BeB2Se4 [I-42m]
functional: r2SCAN, of the electrons alone
refractive index: 2.679
birefringence: 0.048

SbAsO4 [P2_1/m]
functional: r2SCAN, of the electrons alone, at long wavelengths
refractive index: 1.938
birefringence: 0.271

Tl2SrO2 [R-3m]
functional: r2SCAN, of the electrons alone, at long wavelengths
refractive index: 2.470
birefringence: 0.163

LiCa2SiN3 [C2/c]
functional: r2SCAN, of the electrons alone, at long wavelengths
refractive index: 2.184
birefringence: 0.067

RuOsGe3 [Pbcn]
functional: r2SCAN, of the electrons alone, at long wavelengths
refractive index: 4.648
birefringence: 0.214

ScOBr [Pmmn]
functional: r2SCAN, of the electrons alone, at long wavelengths
refractive index: 1.915
birefringence: 0.218

Na2TiSi4O11 [I4]
functional: r2SCAN, of the electrons alone, at long wavelengths
refractive index: 1.642
birefringence: 0.044
measured: Na2TiSi4O11 (narsarsukite, I4/m): refractive index 1.612 (at 589 nm, tetragonal)

rock-salt barium monoxide
functional: PBEsol, of the electrons alone, at long wavelengths
refractive index: 2.069
birefringence: 0.000
measured: refractive index 1.883 (long-wavelength limit, n infinity)